Interstitial Cu in zinc-blende GaAs (space group F-43m) (charge +1, no free-carrier scattering, 1e20 defects/cm³) was studied in PBEsol (partly with r²SCAN force constants) + T-matrix and Boltzmann transport (remark: the same calculation in r2SCAN missed its lab check on dopants that give free carriers; the defect's scattering is probably a little low; rough, as an atom is too loosely held to be harmonic; rough, as it relaxed to another structure than r2SCAN's; that move may be an artifact of one k-point), where its LTC at 300 K with the defect modelled as massless and altering only the interatomic force constants equals 20.7 W/(m·K).
a parallel bilayer of HfS2 on GaS in AbbA CaB stacking (sites lettered from the bottom, anions in capitals, strained to a common lattice) was studied in rev-vdW-DF2 (remark: not checked against measurements), where its E_VBM − E_vac (top side) equals -6.280 eV and its CBM energy referenced to the top-surface vacuum level equals -5.361 eV.
Within r²SCAN+rVV10 on rev-vdW-DF2 geometries, an ordered monolayer of the carboxylic acid C3H6O2 (R-COOH → RCOO* + ½ H2, R = ethyl) on pristine (100) face of TiN (remark: not checked against measurements; a small difference, which magnifies errors) is found to have an energy change per molecule added on taking the packing density from 3.20 to 3.74 per nm² (negative if energy is released) of -2.7 eV and an energy change per molecule added on taking the packing density from 3.74 to 4.48 per nm² (negative if energy is released) of -2.8 eV.
Within r²SCAN, Cu on Ti's site in Ti3SiC2 (space group P63/mmc) (the lowest of the inequivalent sites) is found to have a partial charge on copper from Bader analysis of 0.39 e, a local magnetic moment on Cu of 0.0 μ_B, a relaxation volume ΔV_rel of -1.3 Å^3, a shortest Cu-C interatomic distance of 2.11 Å and a shortest Cu-Si interatomic distance of 2.65 Å.